| crystal | space group | theory | valence-band density-of-states effective mass [m_e] | valence-band effective DOS at 300 K [cm^-3] | ΔE(VB1–VB2) [eV] |
|---|---|---|---|---|---|
| C6H8Cu2I2N2 | P-1, No. 2 | r2SCAN+rVV10 | 8.5 | 6.3e+20 | 0.01 |